Calculated properties

## TmTlS₂ in R-3m, free holes
DFT-HSE06 results
900 K Seebeck coefficient when doped to 1e+18 carriers per cubic centimeter: 519 μV K⁻¹
900 K Seebeck coefficient when doped to 1e+19 carriers per cubic centimeter: 323 μV K⁻¹
900 K Seebeck coefficient when doped to 1e+20 carriers per cubic centimeter: 147 μV K⁻¹

## PbTe₂ in Pa-3, mobile electrons
r²SCAN + spin-orbit coupling results
remark: The undoped crystal's own electrons and holes change the coefficient by 10 μV/K or more up to 10¹⁹ per cm³ at 300 K, up to 10²⁰ at 600 K and up to 10²¹ at 900 K, and the second set's often at heavier doping and lower temperature too. Those values, of which some even have their sign reversed, hang on the gap, and on giving electrons and holes the same relaxation time. r2SCAN can close a real gap. HSE06 gives these bands no gap
900 K Seebeck coefficient when doped to 1e+18 carriers per cubic centimeter: 54 μV K⁻¹
900 K Seebeck coefficient when doped to 1e+19 carriers per cubic centimeter: 43 μV K⁻¹
900 K Seebeck coefficient when doped to 1e+20 carriers per cubic centimeter: -66 μV K⁻¹
900 K Seebeck coefficient when doped to 1e+21 carriers per cubic centimeter: -135 μV K⁻¹

## lanthanum oxysulfate in C2/c, mobile electrons
r²SCAN + spin-orbit coupling results
900 K Seebeck coefficient when doped to 1e+18 carriers per cubic centimeter: -797 μV K⁻¹
900 K Seebeck coefficient when doped to 1e+19 carriers per cubic centimeter: -599 μV K⁻¹
900 K Seebeck coefficient when doped to 1e+20 carriers per cubic centimeter: -401 μV K⁻¹
900 K Seebeck coefficient when doped to 1e+21 carriers per cubic centimeter: -212 μV K⁻¹

## yttrium sulphate in R-3c, free holes
r²SCAN + spin-orbit coupling results
remark: The holes are so heavy that they may hop rather than move in bands, which the calculation assumes
900 K Seebeck coefficient when doped to 1e+18 carriers per cubic centimeter: 864 μV K⁻¹
900 K Seebeck coefficient when doped to 1e+19 carriers per cubic centimeter: 666 μV K⁻¹
900 K Seebeck coefficient when doped to 1e+20 carriers per cubic centimeter: 468 μV K⁻¹
900 K Seebeck coefficient when doped to 1e+21 carriers per cubic centimeter: 269 μV K⁻¹

## pyrite-type PtBi2 in Pa-3, electrons
HSE06 + spin-orbit coupling results
900 K Seebeck coefficient when doped to 1e+18 carriers per cubic centimeter: 9 μV K⁻¹
900 K Seebeck coefficient when doped to 1e+19 carriers per cubic centimeter: 9 μV K⁻¹
900 K Seebeck coefficient when doped to 1e+20 carriers per cubic centimeter: 6 μV K⁻¹
900 K Seebeck coefficient when doped to 1e+21 carriers per cubic centimeter: -32 μV K⁻¹

## HfP₂S₆ in Fdd2, free holes
r²SCAN + spin-orbit coupling results
900 K Seebeck coefficient when doped to 1e+18 carriers per cubic centimeter: 756 μV K⁻¹
900 K Seebeck coefficient when doped to 1e+19 carriers per cubic centimeter: 558 μV K⁻¹
900 K Seebeck coefficient when doped to 1e+20 carriers per cubic centimeter: 359 μV K⁻¹
900 K Seebeck coefficient when doped to 1e+21 carriers per cubic centimeter: 160 μV K⁻¹

## ErVO4 in I41/amd, electrons
DFT-HSE06 results
900 K Seebeck coefficient when doped to 1e+18 carriers per cubic centimeter: -654 μV K⁻¹
900 K Seebeck coefficient when doped to 1e+19 carriers per cubic centimeter: -456 μV K⁻¹
900 K Seebeck coefficient when doped to 1e+20 carriers per cubic centimeter: -262 μV K⁻¹
900 K Seebeck coefficient when doped to 1e+21 carriers per cubic centimeter: -99 μV K⁻¹

## MgAg₂SrF₆ in P2₁/c, free holes
r²SCAN + spin-orbit coupling results
remark: The holes are so heavy that they may hop rather than move in bands, which the calculation assumes
900 K Seebeck coefficient when doped to 1e+18 carriers per cubic centimeter: 861 μV K⁻¹
900 K Seebeck coefficient when doped to 1e+19 carriers per cubic centimeter: 662 μV K⁻¹
900 K Seebeck coefficient when doped to 1e+20 carriers per cubic centimeter: 464 μV K⁻¹
900 K Seebeck coefficient when doped to 1e+21 carriers per cubic centimeter: 264 μV K⁻¹

## K2SnO2 in P212121, electrons
r²SCAN + spin-orbit coupling results
900 K Seebeck coefficient when doped to 1e+18 carriers per cubic centimeter: -746 μV K⁻¹
900 K Seebeck coefficient when doped to 1e+19 carriers per cubic centimeter: -548 μV K⁻¹
900 K Seebeck coefficient when doped to 1e+20 carriers per cubic centimeter: -351 μV K⁻¹
900 K Seebeck coefficient when doped to 1e+21 carriers per cubic centimeter: -157 μV K⁻¹

## beta-WLa₂O₆, free holes
DFT-HSE06 results
remark: The holes are so heavy that they may hop rather than move in bands, which the calculation assumes
900 K Seebeck coefficient when doped to 1e+18 carriers per cubic centimeter: 824 μV K⁻¹
900 K Seebeck coefficient when doped to 1e+19 carriers per cubic centimeter: 626 μV K⁻¹
900 K Seebeck coefficient when doped to 1e+20 carriers per cubic centimeter: 428 μV K⁻¹
900 K Seebeck coefficient when doped to 1e+21 carriers per cubic centimeter: 231 μV K⁻¹

## TiBa₂Se₃S in Immm, mobile electrons
HSE06 + spin-orbit coupling results
900 K Seebeck coefficient when doped to 1e+18 carriers per cubic centimeter: -129 μV K⁻¹
900 K Seebeck coefficient when doped to 1e+19 carriers per cubic centimeter: -185 μV K⁻¹
900 K Seebeck coefficient when doped to 1e+20 carriers per cubic centimeter: -132 μV K⁻¹

## cubic Pb2ScTaO6 in Fm-3m, electrons
r²SCAN + spin-orbit coupling results
900 K Seebeck coefficient when doped to 1e+18 carriers per cubic centimeter: -599 μV K⁻¹
900 K Seebeck coefficient when doped to 1e+19 carriers per cubic centimeter: -401 μV K⁻¹
900 K Seebeck coefficient when doped to 1e+20 carriers per cubic centimeter: -213 μV K⁻¹
900 K Seebeck coefficient when doped to 1e+21 carriers per cubic centimeter: -81 μV K⁻¹

## SrRh2(P2O7)2 in P-1, electrons
HSE06 + spin-orbit coupling results
900 K Seebeck coefficient when doped to 1e+18 carriers per cubic centimeter: -757 μV K⁻¹
900 K Seebeck coefficient when doped to 1e+19 carriers per cubic centimeter: -559 μV K⁻¹
900 K Seebeck coefficient when doped to 1e+20 carriers per cubic centimeter: -361 μV K⁻¹
900 K Seebeck coefficient when doped to 1e+21 carriers per cubic centimeter: -164 μV K⁻¹

## CdHgSe₂ in Cm, mobile electrons
HSE06 + spin-orbit coupling results
900 K Seebeck coefficient when doped to 1e+18 carriers per cubic centimeter: -257 μV K⁻¹
900 K Seebeck coefficient when doped to 1e+19 carriers per cubic centimeter: -133 μV K⁻¹

## NaKSe in Pnma, free holes
r²SCAN + spin-orbit coupling results
900 K Seebeck coefficient when doped to 1e+18 carriers per cubic centimeter: 765 μV K⁻¹
900 K Seebeck coefficient when doped to 1e+19 carriers per cubic centimeter: 567 μV K⁻¹
900 K Seebeck coefficient when doped to 1e+20 carriers per cubic centimeter: 370 μV K⁻¹
900 K Seebeck coefficient when doped to 1e+21 carriers per cubic centimeter: 181 μV K⁻¹

## IrSbTe in P2₁3, free holes
HSE06 + spin-orbit coupling results
900 K Seebeck coefficient when doped to 1e+18 carriers per cubic centimeter: 713 μV K⁻¹
900 K Seebeck coefficient when doped to 1e+19 carriers per cubic centimeter: 521 μV K⁻¹
900 K Seebeck coefficient when doped to 1e+20 carriers per cubic centimeter: 325 μV K⁻¹
900 K Seebeck coefficient when doped to 1e+21 carriers per cubic centimeter: 140 μV K⁻¹

## CuAlOSe in P4/nmm, electrons
HSE06 + spin-orbit coupling results
900 K Seebeck coefficient when doped to 1e+18 carriers per cubic centimeter: 64 μV K⁻¹
900 K Seebeck coefficient when doped to 1e+19 carriers per cubic centimeter: 63 μV K⁻¹
900 K Seebeck coefficient when doped to 1e+20 carriers per cubic centimeter: 53 μV K⁻¹
900 K Seebeck coefficient when doped to 1e+21 carriers per cubic centimeter: -44 μV K⁻¹

## NaGe₂N₃ in Cmc2₁, free holes
r²SCAN + spin-orbit coupling results
900 K Seebeck coefficient when doped to 1e+18 carriers per cubic centimeter: 849 μV K⁻¹
900 K Seebeck coefficient when doped to 1e+19 carriers per cubic centimeter: 650 μV K⁻¹
900 K Seebeck coefficient when doped to 1e+20 carriers per cubic centimeter: 452 μV K⁻¹
900 K Seebeck coefficient when doped to 1e+21 carriers per cubic centimeter: 254 μV K⁻¹

## Zn₂Sr₂As₃ in C2/m, free holes
HSE06 + spin-orbit coupling results
900 K Seebeck coefficient when doped to 1e+18 carriers per cubic centimeter: 143 μV K⁻¹
900 K Seebeck coefficient when doped to 1e+19 carriers per cubic centimeter: 362 μV K⁻¹
900 K Seebeck coefficient when doped to 1e+20 carriers per cubic centimeter: 190 μV K⁻¹
900 K Seebeck coefficient when doped to 1e+21 carriers per cubic centimeter: 33 μV K⁻¹

## BiInS3 in Pnma, electrons
r²SCAN + spin-orbit coupling results
900 K Seebeck coefficient when doped to 1e+18 carriers per cubic centimeter: -580 μV K⁻¹
900 K Seebeck coefficient when doped to 1e+19 carriers per cubic centimeter: -384 μV K⁻¹
900 K Seebeck coefficient when doped to 1e+20 carriers per cubic centimeter: -197 μV K⁻¹
900 K Seebeck coefficient when doped to 1e+21 carriers per cubic centimeter: -65 μV K⁻¹

## PbSb2O6-type SrSb2O6 in P-31m, holes
r²SCAN + spin-orbit coupling results
remark: The holes are so heavy that they may hop rather than move in bands, which the calculation assumes
900 K Seebeck coefficient when doped to 1e+18 carriers per cubic centimeter: 893 μV K⁻¹
900 K Seebeck coefficient when doped to 1e+19 carriers per cubic centimeter: 694 μV K⁻¹
900 K Seebeck coefficient when doped to 1e+20 carriers per cubic centimeter: 496 μV K⁻¹
900 K Seebeck coefficient when doped to 1e+21 carriers per cubic centimeter: 299 μV K⁻¹

## C₆H₈AgIN₂ in P-1, free holes
r²SCAN + spin-orbit coupling results
900 K Seebeck coefficient when doped to 1e+18 carriers per cubic centimeter: 676 μV K⁻¹
900 K Seebeck coefficient when doped to 1e+19 carriers per cubic centimeter: 477 μV K⁻¹
900 K Seebeck coefficient when doped to 1e+20 carriers per cubic centimeter: 277 μV K⁻¹
900 K Seebeck coefficient when doped to 1e+21 carriers per cubic centimeter: 68 μV K⁻¹

## UPbBa₂O₆ in Fm-3m, mobile electrons
HSE06 + spin-orbit coupling results
remark: The electrons are so heavy that they may hop rather than move in bands, which the calculation assumes
900 K Seebeck coefficient when doped to 1e+18 carriers per cubic centimeter: -1049 μV K⁻¹
900 K Seebeck coefficient when doped to 1e+19 carriers per cubic centimeter: -850 μV K⁻¹
900 K Seebeck coefficient when doped to 1e+20 carriers per cubic centimeter: -652 μV K⁻¹
900 K Seebeck coefficient when doped to 1e+21 carriers per cubic centimeter: -452 μV K⁻¹

## orthorhombic Ag2SO4 in Fddd, holes
r²SCAN + spin-orbit coupling results
900 K Seebeck coefficient when doped to 1e+18 carriers per cubic centimeter: 809 μV K⁻¹
900 K Seebeck coefficient when doped to 1e+19 carriers per cubic centimeter: 611 μV K⁻¹
900 K Seebeck coefficient when doped to 1e+20 carriers per cubic centimeter: 412 μV K⁻¹
900 K Seebeck coefficient when doped to 1e+21 carriers per cubic centimeter: 215 μV K⁻¹